DFT (PBE) run on tetragonal GaCd₂Ni₃ (space group P4/mmm) finished: ρ = 9.064 g/cm³, mean nearest-neighbour distance = 2.604 Å, lattice parameter along the a axis = 2.952 Å, c-axis lattice parameter = 9.892 Å, ⟨d⟩ from the Cd site to its 14 NNs = 2.897 Å